compound & space group & system & theory & average lattice thermal conductivity at 300 K from the Boltzmann transport equation with a machine-learned potential [W/m-K] & phonon thermal conductivity in the direction of highest conductivity at 300 K from Boltzmann transport calculations with an ML potential [W/m-K] & min. principal κ$_L$ (300 K, BTE, MLIP) [W/m-K] & max/min LTC anisotropy at 300 K (MLIP-BTE) & direction-averaged LTC in the isotopically pure limit at 300 K (MLP-based phonon BTE) [W/m-K] & mode-averaged relative phonon linewidth ⟨Γ/ω⟩ (MLFF + BTE, 300 K) [%] \\
\hline
AsLiMg & F-43m, #216 & temperature: 300 & Boltzmann equation in PET-MAD (on a structure that the potential relaxed and DFT didn't) & 12.20 & 12.20 & 12.2 & 1.00 & 12.40 & 1.3 \\